We ran r2SCAN on Fe4CoGe2 [R-3m] and found that its L* is 79, its CIE 1976 a* coordinate is -1, its b* is 5 and its CIELAB chroma is 5.

When RbMnGaF6 [P312] is calculated with r2SCAN+U, the μ_0M_s is 0.38 T.

We ran r2SCAN+rVV10 on CsSb4Cl13 [I-4] and found that its theoretical minimum direct band gap is 4.12 eV and its theoretical band-gap energy (incl. SOC) is 3.96 eV.

We ran r2SCAN on C15 PuIr2 and found that its g(E_F) is 1.21 per eV per atom.

When Ge4Te9 [Pca2_1] is calculated with r2SCAN+rVV10, the avg. Bader vol. (Ge) is 19.7 Å^3 and the avg. Bader vol. (Te) is 43.0 Å^3.

We ran r2SCAN on PaTcO5 [C2/c] and found that its number of 2p electrons per oxygen atom in filled states is 4.7 and its band center ε_2p − E_F of occupied O states is -3.76 eV.

We ran r2SCAN+rVV10 on Ba3P2 [Ia-3] and found that its E_form is -1.19 eV per atom. Measurements on Ba3P2 (phase not stated) find a formation enthalpy of -118 kcal/mol (298 K).

When MgSnP2O7 [P21/c] is calculated with r2SCAN shifted to the HSE06 gap, the zero-frequency electronic refractive index is 1.77, the high-frequency dielectric constant is 3.13, the index of refraction at 589 nm is 1.80, the long-wavelength birefringence is 0.033, the Δn at 589 nm is 0.046 and the Abbe no. is 30.

We ran r2SCAN on Co2Sn3 [P6_3/mmc] and found that its (ρλ)_max (worst transport axis) is 172 ×10⁻¹⁶ Ω m².

We ran r2SCAN+SOC on Ir4Ge5 [P-4c2] and found that its VB spin splitting is 8 meV, its spin splitting Δ_CB is 0.00 meV and its conduction-band spin-splitting constant α is 0.13 eV Å.

When CdCoBr4 [C222_1] is calculated with r2SCAN+U+rVV10, the volume is 30.4 Å3/atom.

When La3RuTl [P6_3/m] is calculated with r2SCAN, the minimum lanthanum–ruthenium bond distance d_min is 2.81 Å and the minimum lanthanum–thallium bond distance d_min is 3.53 Å.